Computed values

We ran rSCAN on H6K2Ru in P-3m1, #164 (remark: doubtful) and found that its hole mass (harmonic mean over directions) is 8.436 m_e. We ran AM05 on CaC2 in I4/mmm (+4.5% biaxial strain in the (001) plane, other dimensions held) and found that its hole mass (harmonic mean over directions) is 2.107 m_e, its energy relative to the unstrained cell is 20.19 meV/atom and its mean in-plane stress, positive in tension is 4.267 GPa. When BaSnHf2O6 in Fm-3m is calculated with DFT-LDA, the hole mass (harmonic mean over directions) is 0.829 m_e. When Pb4SrTe5 in R-3m, #166 is calculated with GGA-PBEsol, the hole mass (harmonic mean over directions) is 0.166 m_e. When B2 calcium oxide is calculated with GGA-PBEsol, the hole mass (harmonic mean over directions) is 0.698 m_e. When LiRhSiZr in F-43m, #216 is calculated with LDA (VWN) (remark: doubtful), the hole mass (harmonic mean over directions) is 0.954 m_e. We ran MGGAC on ScInS2 in P63/mmc (+0.5% biaxial strain in the (10-10) plane) and found that its hole mass (harmonic mean over directions) is 0.335 m_e. We ran GGA-PBEsol on GeNa2Te4Zn in I-4, #82 (remark: doubtful: it relaxed to a cell whose proportions differ from the given one's by over 8%) and found that its hole mass (harmonic mean over directions) is 0.367 m_e. When KLa2NbO6 in R3 is calculated with r²SCAN (remark: doubtful), the hole mass (harmonic mean over directions) is 3.125 m_e. We ran r²SCAN on F6PtZn in R-3, #148 and found that its hole mass (harmonic mean over directions) is 3.226 m_e, its shear modulus (Hill average) is 26.96 GPa, its Young's modulus (Hill average) is 66.61 GPa, its Poisson's ratio (Hill average) is 0.236, its longitudinal speed of sound in a polycrystal is 3.511 km/s and its transverse speed of sound in a polycrystal is 2.065 km/s. When LuHfNO2 in Imma (at 2.5 GPa) is calculated with GGA-PBEsol, the hole mass (harmonic mean over directions) is 0.342 m_e. When As2F6H8Ti in P-3m1, #164 is calculated with HSE06+D3 (remark: doubtful), the hole mass (harmonic mean over directions) is 1.639 m_e. When GeSSeSn in Pmm2, #25 is calculated with rVV10 (remark: doubtful), the hole mass (harmonic mean over directions) is 0.167 m_e. We ran r²SCAN on delafossite CuO2Sc in R-3m, #166 (+1.5% (0001) biaxial strain) (remark: doubtful) and found that its hole mass (harmonic mean over directions) is 1.018 m_e. When chalcopyrite magnesium germanium phosphide (+1% (001) biaxial strain) is calculated with PBEsol+D3, the hole mass (harmonic mean over directions) is 0.271 m_e, the energy relative to the unstrained cell is 0.839 meV/atom and the mean in-plane stress, positive in tension is 0.637 GPa. We ran HSE on scandium dioxide (ScO2) in C2/m, #12 (+1.2% (001) biaxial strain) (remark: doubtful) and found that its hole mass (harmonic mean over directions) is 1.688 m_e.